First-principles data

crystal  symmetry  functional  remark  formation enthalpy [eV atom⁻¹]
Fe₂PdNi₆ intermetallic  C2/m, No. 12  DFT-LDA  doubtful: it includes the strain energy of another functional's geometry  -0.01